Computed values

MgVO₂ [P4/mmm], (110)-oriented surface by r2SCAN+U -> surface energy 1.21 J/m2
Ni₂Be₃Si [P-3m1], (01-12)-oriented surface, treated as non-magnetic by DFT-PBEsol -> surface energy 1.89 J/m2
Co4Sn3Ge3Te6 [R-3], (21-31) surface, no spin by DFT-r2SCAN -> surface energy 0.88 J/m2
LiNiAsO4 [P2/c], (001) surface by r2SCAN+U -> surface energy 0.63 J/m2
V₃B₈ [C2/m], (11-3)-oriented surface by DFT-r2SCAN -> surface energy 2.53 J/m2
Ba6Y2CoTa3O18 [R-3], (10-14) surface, no spin by r2SCAN+rVV10 -> surface energy 1.26 J/m2
La₄Rh₆O₁₉ [I23], (100)-oriented surface by DFT-r2SCAN -> surface energy 1.32 J/m2
metaboric acid (HBO₂) [Cc], (010)-oriented surface by DFT-r2SCAN -> surface energy 0.29 J/m2
Ba₄Pd₆Sb₁₇ [I-43m], (110)-oriented surface by DFT-r2SCAN (remark: perhaps lowered by a distortion) -> surface energy 0.12 J/m2
SnBrF [P2₁2₁2₁], (010)-oriented surface by DFT-r2SCAN -> surface energy 0.14 J/m2
ErZr₂TaRu₄ [P4/mmm], (110)-oriented surface by DFT-r2SCAN -> surface energy 2.25 J/m2
strontium lanthanum aluminate (SrLaAlO₄) [P2₁/c], (010)-oriented surface by DFT-r2SCAN -> surface energy 1.16 J/m2